First-principles data

[r2SCAN+rVV10] PdRuTe4 in P21/c, no. 14, (101) slab: surface formation energy = 0.80 J/m²
[DFT-r2SCAN] VRu2Os3 in P-62m, (0001) surface: surface formation energy = 2.71 J/m²
[r2SCAN+rVV10] Ba5O4F2 in P-3m1, no. 164, (0001) slab: surface formation energy = 0.40 J/m²
[DFT-r2SCAN] BZT (barium zinc tantalum oxide), (10-12) slab: surface formation energy = 0.98 J/m²